Calculated properties

- MnPd2O6 [P-31m]: OFR2 direction-averaged hole mass mh (harmonic mean) 3.098 m₀, largest local magnetic moment (spin contribution) 2.725 Bohr magnetons
- HfCo2B2 (100) surface [No. 139], 5.1 Å film: DFT-LDA (remark: doubtful: it includes the strain energy of another functional's geometry) surface energy γ 3.71 J/m²
- MgSc2O [R3m], (11-20) surface, 4.8 Å film: r2SCAN meta-GGA average nearest-neighbor distance 2.338 Å, z_max − z_min of the slab's atomic positions 3.255 Å, minimum nearest-neighbour distance 2.032 Å
- SrBi2O6 [No. 162], Nb(Bi) defect, 16.7% Nb: TASK E_onset (α = 10 μm⁻¹) 3.174 eV, reflectivity at 589 nm 12.82 %, refractive index at 589 nm 2.115, k at 589 nm 0.000, refractive index at 193 nm 1.712, k at 193 nm 0.717
- SrB2C2 [No. 140]: PET-OMAD-S (machine-learned potential) V/N 11.6 Å³/atom
- BaPtAs2O8 [No. 12], Bi(As) defect, 1 in 6: GGA-PBEsol (remark: doubtful: two programs disagree under PBEsol) substitutional energy 2.89 eV
- RuIr2Co2 (10-10) surface [No. 164], 4.6 Å film: DFT-LDA E_vac − EF 4.78 eV
- Hf3IrAu2Al3 [No. 157], neutral Ir(Al) defect, 27-atom cell, from the pure elements: r2SCAN meta-GGA energy of formation 1.01 eV